DFT results

At the r²SCAN level, Hf2AgC (#63) shows a width of the hyperbolic region of 0.00 eV and a mean ε2 over 800–2500 nm (interband only, no Drude term) of 31. According to r²SCAN+rVV10, V2O5 (#1) has a ΔHf of -2.40 eV/atom. In the lab, V2O5 (Pmmn) shows a formation enthalpy of -1550.6 kJ/mol (298.15 K, combustion calorimetry). At the r²SCAN+rVV10 level, acetic acid (C2H4O2) (#33) shows a mh* along c of 4.6 mₑ, a b-axis hole effective mass of 9.6 mₑ and a hole effective mass along [100] of 45 mₑ. At the r²SCAN+rVV10 level, CaCu2F12 (P-4m2) shows an average volume per atom of 13.1 Å^3/atom. According to r²SCAN+rVV10, TaP4S5Cl5 (P-1) has an elastic tensor component C11 of 21.9 GPa, an elastic tensor component C12 of 8.7 GPa, an elastic tensor component C13 of 6.6 GPa, an elastic tensor component C22 of 21.6 GPa, an elastic tensor component C23 of 9.4 GPa and an elastic tensor component C33 of 23.8 GPa. At the r²SCAN with spin–orbit coupling level, Rb4BeH6 (#8) shows a valence-band spin splitting of 6 meV and a CB spin splitting of 7 meV. According to r²SCAN, CaY4Se5 (I4/m) has a mean Bader effective charge QB of Ca of 1.41 e, a mean Bader effective charge QB of Y of 1.70 e and a mean Bader effective charge QB of Se of -1.65 e. At the r²SCAN+rVV10 level, C2H3Cl3 (#14) shows a shortest C–H bond length of 1.09 Å and a shortest C–Cl bond length of 1.78 Å.